{"formula": "InGaZnO4 (R3m) with Tl on 25% of the In sites (3.1×10²¹ cm⁻³)", "case": "crystal with Ga and Zn in separate layers, periodic array of neutral dopants, at the undoped r2SCAN lattice, no spin-orbit coupling", "xc": "LAK on r2SCAN geometries", "remark": "not checked against measurements", "mean energy of the Tl s level in the conduction band (above the valence band edge) [eV]": 3.94, "bottom of the Tl s level in the conduction band (above the valence band edge) [eV]": 3.31, "top of the Tl s level in the conduction band (above the valence band edge) [eV]": 4.58, "filling of the Tl s level in the conduction band [%]": 0.0, "share on Tl of the Tl s level in the conduction band [%]": 36}
{"formula": "reduced-density amorphous InGaZnO4 (ρ = 4.75 g cm⁻³)", "case": "O atom (bonded to 2 Ga and 1 Zn; 2.39 Å from the defect) at an O vacancy (charge +2; the missing O was bonded to 1 In and 2 Ga; nearest metals Ga at 1.9 Å, Ga at 2.0 Å, In at 2.4 Å, Ga at 3.3 Å and Ga at 3.5 Å)", "xc": "DFT-r2SCAN", "remark": "not checked against measurements; a learned potential made the glass; without the cell's charged background, about 0.2 eV higher per unit of positive charge; with the core hole its sign may differ", "initial-state O 1s core-level binding energy shift relative to the O average in the defect-free film [eV]": 0.29, "initial-state O 1s core-level binding energy shift relative to the same atom in the defect-free structure [eV]": 0.68}
{"formula": "gaseous CoF4⁺", "case": "septet, cation of: cobalt tetrafluoride", "xc": "ωB97X-D3(BJ)", "remark": "a ground state's spin is unsure", "distance from the Co centre to the nearest ligand F atom [angstrom]": 1.681, "maximum centre-to-ligand Co–F distance [angstrom]": 2.120, "smallest F–Co–F valence angle [°]": 93, "largest fluorine–cobalt–fluorine bond angle [°]": 118}
{"formula": "SiH3SiH2 adsorbed on Mo(110) with a precoverage of 4.5 N(CH3)2 nm⁻²", "case": "slab cell with a surface area of 1.12 nm²", "xc": "optB88-vdW//rev-vdW-DF2", "remark": "the same calculation in rev-vdW-DF2 missed its lab check on clean surfaces; the layer rearranges into a higher form than its reference, and a lower one may exist; an adsorbed state may be short-lived", "E_f (vs. SiH4(g), H2(g)) [eV]": -1.21, "ΔE_ads relative to the clean surface (positive = weaker adsorption) [eV]": 0.89}
{"formula": "gaseous IrO(OH)2", "case": "name: dihydroxooxoiridium", "xc": "B2GP-PLYP-D3(BJ)//ωB97X-D3(BJ)", "remark": "not checked against measurements; a ground state's spin is unsure", "adiabatic electron affinity Eea [eV]": 1.72, "VDE of the anion [eV]": 2.89}
{"formula": "O vacancy near the Al2O3/4H-SiC(0001) interface", "case": "Al2O3/4H-SiC interface #2 (C-face, (000-1)), 2.2 Å on the amorphous Al2O3 side, bonded to 3 Al", "xc": "DFT-r2SCAN", "remark": "one site in one model; includes a wider rearrangement of the stack; not converged with the cell's size; a lower structure may be missing; the same calculation in HSE06 missed its lab check", "thermodynamic charge-state transition energy (+2/0) measured from the valence band top of 4H-SiC [eV]": 1.33}
{"formula": "asymmetrical tilt grain boundary Σ3 (771)/(113), rotation axis [1-10], in fcc Cu", "xc": "DFT-r2SCAN", "nearest-neighbour Cu–Cu spacing (minimum) [angstrom]": 2.42}
{"formula": "β-Si3N4(0001) with 6.0 NH2/nm² and 6.0 NH/nm²", "case": "band of the antisymmetric Si-N stretch of NH bonded to two Si (mixed with the bend of NH bonded to two Si; one mode per cell) at the reacting site before the step N-H* + MoF6 → N-MoF5* + HF, 1.5 nm² per periodic cell", "xc": "rev-vdW-DF2", "remark": "such values missed their lab check in r2SCAN+rVV10; less sure, as it couples to atoms that were held", "harmonic vibrational frequency [cm-1]": 926}
{"formula": "α-quartz SiO2", "sg": "P3_221", "case": "Fe in an interstitial position (Fe(i)), total magnetic moment 3 μB for q = +1 and 4 μB for q = 0, metastable configuration at q = +1", "xc": "DFT-r2SCAN", "remark": "the spin is unsure", "configuration-coordinate difference ΔQ between the q = +1 and q = 0 equilibrium geometries [amu^½ Å]": 13.08, "max. atomic displacement, +1/0 [angstrom]": 1.23}
{"formula": "OH on Al3Sc(111) with mixed Al/Sc termination", "case": "slab cell with a surface area of 1.16 nm²", "xc": "rev-vdW-DF2", "remark": "the surface itself rearranges; at best metastable in rev-vdW-DF2", "WF at 15.5 per nm² [eV]": 3.00}
{"formula": "(In, Sb) co-doped rutile TiO2 with 1 In and 1 Sb on Ti sites in 8 formula units", "case": "most stable configuration found, cell and ions fully relaxed, Cm symmetry", "xc": "DD-PBE0 on r2SCAN+rVV10 geometries", "remark": "not checked against measurements", "calculated Eg [eV]": 3.35}
{"formula": "Ru_W with an adjacent Se vacancy in freestanding single-layer 2H-WSe2", "xc": "rev-vdW-DF2", "remark": "a lower bound, as the guest's own compounds aren't counted; not checked against measurements", "defect formation energy in the neutral charge state, W-rich limit, hcp Ru reference [eV]": 2.72, "defect formation energy in the neutral charge state, Se-rich limit, hcp Ru reference [eV]": 1.98}
{"formula": "RhCl(PF3)2 adsorbed on Rh(111) precovered with 5.1 C2H5 per nm²", "case": "1.57 nm² cell", "xc": "optB88-vdW//rev-vdW-DF2", "remark": "the same calculation in rev-vdW-DF2 missed its lab check on clean surfaces", "adsorption energy E_ads (negative = bound) [eV]": -1.94}
{"formula": "SrTiO3 (perovskite, 8 f.u. cell, 7 Hf in place of Ti)", "case": "P-1, one SQS, σij = 0", "xc": "HSE06 on r2SCAN+rVV10 geometries", "remark": "not checked against measurements", "calculated Eg [eV]": 4.77}
{"formula": "monoclinic As2Te3", "case": "Ga substitutional on As (Ga(As)), Wyckoff position 4i, 6-fold coordinated by Te at 2.88 Å on average, Δμi = 0 for all elements (elemental references)", "xc": "DFT-HSE06", "remark": "not checked against measurements", "defect formation energy E^f for a mid-gap Fermi level [eV]": -0.60, "energetically most favorable charge state, Fermi level halfway between VBM and CBM [e]": 0.00, "formation energy at the VBM for charge state 0 [eV]": -0.60}
{"formula": "As1 Ga1", "sg": "F-43m", "case": "ordered C-for-As substitution (1 per 8 As sites), charge-neutral Ga8As7C cell with F-43m symmetry, under [111] uniaxial tensile stress, remaining stresses zero", "xc": "DFT-r2SCAN", "volume change at 1% tensile strain [%]": 0.6, "volume change at 2.5% tensile strain [%]": 1.4, "volume change at 5% tensile strain [%]": 2.8, "volume change at 7.5% tensile strain [%]": 4.5, "volume change at 10% tensile strain [%]": 6.4, "volume change at 12.5% tensile strain [%]": 8.3}
{"formula": "Al(CH3)3Cl(a) → Al(CH3)3(a) + Cl(a) on the Al-terminated (110) face of Al3Ti", "xc": "harmonic transition-state theory on optB88-vdW//rev-vdW-DF2", "remark": "the same calculation in rev-vdW-DF2 missed its lab check on barriers; only an estimate, as no saddle converged", "log10 of the forward rate constant in s⁻¹ at 200 °C": 11.4, "log10 of the forward rate constant in s⁻¹ at 300 °C": 11.9, "log10 of the forward rate constant in s⁻¹ at 400 °C": 12.2, "log10 kb (s⁻¹ per site, unit coverages) at 300 °C": 11.4}
{"formula": "4H-SiC", "case": "complex of F in an interstitial position and a B substitutional on C (F(i)–B(C)), lowest-energy structure taken separately for each charge", "xc": "DFT-HSE06", "remark": "not checked against measurements", "formation energy relative to the unstrained crystal at -1.5% hydrostatic volume strain, charge +2, Fermi energy at the valence band edge [meV]": 291, "formation energy relative to the unstrained crystal at +1.5% hydrostatic volume strain, charge +2, Fermi energy at the valence band edge [meV]": -284, "E_form(ε_biax = +2%) − E_form(ε_biax = 0), (001) plane, q = +2, EF = EV [meV]": -698, "formation energy at -1% strain under [100] uniaxial stress relative to the unstrained crystal, charge state +2, energetically most favourable orientation, Fermi level at the valence band maximum [meV]": 271, "formation energy at +1% strain under [100] uniaxial stress relative to the unstrained crystal, charge state +2, energetically most favourable orientation, Fermi level at the valence band maximum [meV]": -124}
{"formula": "the reaction CH3NC(CH)O* + O* → CH3NC(C)O* + OH* on Ru(10-11)", "xc": "r2SCAN+rVV10//rev-vdW-DF2", "remark": "the same calculation in rev-vdW-DF2 missed its lab check", "activation energy Ea (reference: reactants adsorbed separately) [eV]": 1.34}
{"formula": "O vacancy at the 180° domain wall on (010) in polar orthorhombic (Pca2₁) HfO2", "case": "wall without tetragonal-mode reversal or polar-layer shift, moving with O kept inside its metal tetrahedron, one q = +1 defect per 53 Å² of wall, located at (0.25, 0.75, 0.25) in the non-polar parent cell, 3-fold O site", "xc": "LDA on r2SCAN+rVV10 geometries", "remark": "not checked against measurements; a lower form on the path isn't counted; uncorrected for its images' field, which can attract the wall", "barrier to the wall stepping through the defect in the more favourable direction [eV]": 0.007, "energy barrier for the DW to step through the point defect, hard direction of motion [eV]": 0.008, "highest overall energy barrier for domain-wall motion past the defect in the easier direction [eV]": 0.277, "overall DW propagation barrier across the defect site (harder direction) [eV]": 0.277}
{"formula": "TiFCl⁺ formation from gas-phase TiFCl2 (e⁻ + TiFCl2 → TiFCl⁺ + Cl + 2e⁻)", "xc": "B2GP-PLYP-D3(BJ)//ωB97X-D3(BJ)", "remark": "not checked against measurements", "thermochemical reaction threshold ΔE(0 K) [eV]": 12.64}
{"formula": "vacancy on an O site in a stack of m-HfO2(001) with TiN(111) electrodes on both sides", "case": "interface 1, m-HfO2 side, 4.5 Å from the electrode's surface plane, site bonded to 3 Hf, 6.3×10¹³ /cm²", "xc": "DFT-r2SCAN", "remark": "one site in one model; only its sign was checked against measurements", "ΔSBH for electrons (positive = increase in effective work function) [eV]": -0.03}
{"formula": "Cu adatom on Co(10-10)", "xc": "r2SCAN+rVV10", "remark": "this method missed its lab check on barriers", "minimum activation energy for surface diffusion by hopping [eV]": 0.056, "Ed (hopping, second easiest direction) [eV]": 0.791, "surface exchange barrier [eV]": 0.974}
{"formula": "SiCl4 adsorbed on bare InP(110)", "case": "coverage 0.68 per nm², intact", "xc": "ωB97M-V//r2SCAN+rVV10", "remark": "the same calculation in r2SCAN+rVV10 missed its lab check; at best metastable, as a reacted form is lower in r2SCAN+rVV10", "adsorption energy (negative if bound) [eV]": -0.63}